Computed values

Task: estimate the r2SCAN result for Cs2SnGe3O9 (P63/m).
Answer: shear modulus 40 GPa and Young's modulus 103 GPa